(1 1 0) tetragonal Na3BrI2 surface (space group I4/mmm, No. 139), 12.6 Å thick film; WC; computed bandgap energy: 3.72 eV
orthorhombic Sr2Pd3P3 (space group Immm, No. 71); PET-OMat-S (machine-learned potential); Hill shear modulus: 42.26 GPa; Hill Young's modulus EH: 109.5 GPa; VRH Poisson's ratio: 0.296
monoclinic AgGaSe2O8 (space group C2/m, No. 12), neutral Ag_Ga, 48-atom host supercell; r²SCAN-L; total spin moment per cell: 2 μ_B; largest on-site spin moment: 0.570 μ_B
MgNb2Ir3 (space group P4/mmm), (110) surface, 4.1 Å film; r²SCAN+SOC; work function Φ: 4.28 eV
tetragonal CoNiCu3Al5 (space group P4mm, No. 99); PBEsol; ΔEf: -0.40 eV atom⁻¹
MgYAu2 (space group P63/mmc), Pb substituting for Mg, 1 in 8; HSE06; substitution energy: 0.58 eV
(11-20) rhombohedral MgYPd4Sn2 surface (space group R-3m, No. 166), 9.2 Å thick film; HSE06; work function Φ: 3.85 eV
tetragonal Ti2Pd3Ag (space group P4mm, No. 99), Pt_Ag, 1-in-4 replacement; r2SCAN; substitution energy: -1.56 eV
trigonal Hf5TiC3N3 (space group P3m1, No. 156), B_N (site 2 of 3), 1-in-9 replacement; PBEsol; substitution energy: 2.39 eV
tetragonal SrMnSb2 (space group P4/nmm, No. 129); PBEsol+DMFT (remark: not the ground state); long-time d-shell moment in the paramagnet (maximum over sites): 3.867 μ_B; max. d-shell μ_inst: 3.949 μ_B
Ag3Al7, (110) surface slab, thickness ≈ 12 Å, indexed as {551} in the underlying cubic cell, In substituted for the outermost Al; HSE06; computed bandgap energy: 0.00 eV
Y6AlSb2 (space group P-62m), neutral Y vacancy (11-fold site), 27-atom cell, from the pure elements; r²SCAN+SOC (remark: doubtful: it includes the strain energy of another functional's geometry); defect formation enthalpy ΔHf: 1.79 eV